Simulation summary

Crystal, Symmetry, Theory, Remark, Result
Mo0.75W0.25Se2/HfNI van der Waals heterostructure, -, HSE06 with r2SCAN's spin-orbit shift, -, computed lower sheet's gap 1.37 eV; computed upper sheet's gap 1.78 eV
interface between NiAl(110) and baddeleyite-type HfO2(001), -, r2SCAN+rVV10, this method failed a lab check: a work of adhesion's change between two substrates, work of separation 1.29 J/m²; work of adhesion (at most twice the metal's surface energy) 1.29 J/m²; contact angle 111 degrees
Ca2Sn(001) (Pnma) on a TiO2(101) (I4_1/amd) substrate, -, r2SCAN+rVV10 with HSE06 band edges, -, valence offset (film less substrate) 3.46 eV; conduction offset (film less substrate) 0.243 eV
RbCl(100) (Fm-3m) on a Ba4As2O(001) (I4/mmm) substrate, -, r2SCAN+rVV10 with HSE06 band edges, -, valence offset (film less substrate) -4.13 eV; conduction offset (film less substrate) 1.03 eV
HfSSe on PtSSe, -, r2SCAN+rVV10, -, binding energy 14.6 meV/Å²; spacing 3.45 Å; interface dipole 0.0458 eV
MoNiP2, P63/mmc, DFT (r2SCAN), -, volume 13.4 Å³ per atom
P63/mmc ZrNi3(0001) on Pm-3m YAg(111), -, r2SCAN+rVV10, -, work of separation 3.32 J/m²; shortest distance across 2.58 Å; contact potential 1.29 eV
"Zn0.3125Cd0.6875Se/Hg0.125Zn0.25Cd0.3125Mg0.3125Se interface, (001) orientation, at the in-plane lattice constant of InP", -, HSE06 + spin-orbit coupling, -, electron barrier from the first layer into the second 0.113 eV; hole barrier from the first layer into the second 0.131 eV; computed first layer's gap 1.56 eV; computed second layer's gap 1.80 eV
RuO2(101) (P4_2/mnm)/Li2O(111) (Fm-3m), -, r2SCAN+rVV10, this method failed a lab check: work of separation, work of separation 0.726 J/m²
"OsP2(010) (Pnnm)/CuGaSe2(103) (I-42d), lattice match 2", -, r2SCAN+rVV10, -, work of separation 1.17 J/m²; shortest distance across 2.15 Å; interface dipole -0.109 eV
P63/mmc NiAs(10-10) on R-3c Ga2O3(01-12), -, r2SCAN+rVV10, -, shortest distance across 2.62 Å; interface dipole -0.671 eV
cubic Bi4Pd4Zr3, P-43m, DFT (r2SCAN), -, volume 24.3 Å³ per atom
"Fd-3m ZnAl2S4(100) on R-3m B(01-12), fit 2", -, r2SCAN+rVV10 with HSE06 band edges, -, valence offset (film less substrate) -1.46 eV; conduction offset (film less substrate) -0.0974 eV
LaBi(100) (Fm-3m)/SrCO3(101) (Pnma), -, r2SCAN+rVV10, -, shortest distance across 2.51 Å; interface dipole 1.57 eV
"C(0001) (P6_3/mmc)/TiO2(101) (I4_1/amd), lattice match 2", -, r2SCAN+rVV10, this method failed a lab check: work of separation, work of separation 0.315 J/m²
"Al(110) (Fm-3m)/CsF(110) (Fm-3m), lattice match 4", -, r2SCAN+rVV10, this method failed a lab check: work of separation, work of separation 0.581 J/m²